First-principles data

## alpha-cristobalite SiO₂ (space group #92)
r2SCAN+D3(BJ) results
relative energy E_rel (reference: P6322 structure): -13.14 meV atom⁻¹